Calculated properties

## Ca₂SrBaSb₂O (No. 107), (100) surface plane, 7.2 Å thick
MACE-MPA-0 (machine-learned potential) results
surface energy: 0.8 J/m²